Calculated properties

crystal & symmetry & system & theory & remark & result \\
\hline
orthorhombic YMnSi (yttrium manganese silicide) & Pnma, orthorhombic & neutral Mn$_\text{i}$ center, 24-atom cell, μ$_i$ = μ$_i$(pure element) & r2SCAN & - & formation energy E$_f$ 2.68 eV \\
hexagonal ZrZn$_3$ intermetallic & P6$_3$/mmc, hexagonal & - & r2SCAN & - & DOS near E$_F$ (about ±0.4 eV) 0.376 states/eV per atom \\
TaWN & P31m & (10-10) surface, 4.5 Å film & r2SCAN & - & DOS near E$_F$ (about ±0.2 eV) 0.914 states/eV per atom \\
hexagonal MoN$_2$ (molybdenum nitride) & P$\bar{6}$m2, hexagonal & (11$\bar{2}$0) facet, 5.8 Å slab & PBEsol & - & specific surface energy 3.30 J/m² \\
monoclinic PtTe$_5$ (platinum telluride) & P2/m, monoclinic & (100) facet, 10.2 Å slab & r2SCAN+SOC & - & DOS near E$_F$ (about ±0.2 eV) 0.549 states/eV per atom \\
orthorhombic La$_2$Pt$_3$As (lanthanum platinum arsenide) & Fmmm, orthorhombic & P$_\text{As}$ center, on 1 of 6 sublattice sites & vdW-DF2 & doubtful: it includes the strain energy of another functional's geometry & ΔE$_{sub}$ -0.45 eV \\
monoclinic AlAsB$_3$P$_3$ & Pm, monoclinic & neutral V$_\text{As}$ center, 32-atom cell, μ$_i$ = μ$_i$(pure element) & PBEsol & - & formation energy E$_f$ 2.24 eV \\
tetragonal HfPd$_9$Zn$_2$ intermetallic & P4/mmm, tetragonal & Au$_\text{Pd}$ center (site 3 of 4), on 1 of 18 sublattice sites & WC & - & DOS near E$_F$ (about ±0.4 eV) 0.741 states/eV per atom \\